Simulation summary

HSE06 run on o-hafnium oxide in Pca21, Lu on the Hf site (Lu_Hf), charge 0, spin 1/2, about C1 symmetry, nucleus: Hf with 7 O at 2.03 to 2.24 Å, 2.24 Å from the atom with the most spin (remark: a lower, rearranged state exists; the defect's images may have set the spin's place; the electron may be partly the host's own) finished: net unpaired spin inside the atomic Voronoi polyhedron = -0.004 electrons, d-projected spin magnetization within the atom's PAW sphere = -0.004 electrons